Simulation summary

Calculations on ilmenite-type ZnTiO<sub>3</sub> with PBEsol yield a B<sub>0</sub> of 191 GPa.
Calculations on NbSiAs (P4/nmm, #129) (biaxially strained by -1% in the (001) plane) with PBEsol yield an out-of-plane strain ε<sub>⊥</sub> for the (001) orientation of 0.517 %.
Calculations on Al<sub>3</sub>N<sub>2</sub>P (P3m1, #156) with PW91 yield a density of states within about 0.2 eV of the Fermi energy of 0.117 states/eV per atom.
With PBEsol, we obtain for BeZnSe2 (P-4m2) a B<sub>0</sub> of 73 GPa.